Calculated properties

At the HSE06 level, ordered TaReS0.5Te3.5 (space group P3m1, trigonal) shows a D(E) averaged from about 0.4 eV below to about 0.4 eV above E_F of 0.323 states/eV per atom, a spin polarization P close to the Fermi level of 23.50 % and a highest spin magnetic moment among all atomic sites of 0.964 Bohr magnetons.

At the HISS level, LiNbIrAl (space group P4/nmm, tetragonal) shows a D(E) averaged from about 0.4 eV below to about 0.4 eV above E_F of 0.226 states/eV per atom.